Simulation summary

Crystal, Case, Functional, Result
rhombohedral double perovskite BiBa₂SbO₆, hydrogen interstitial (Hᵢ), r2SCAN with HSE06 band edges, transition level above valence band (+1/-1) 2.38 eV; transition level below conduction band (+1/-1) 0.49 eV
PbFCl-type SrClF, sulfur substituting for fluorine (SF), HSE06, transition level above valence band (0/-1) 3.22 eV; transition level below conduction band (0/-1) 4.15 eV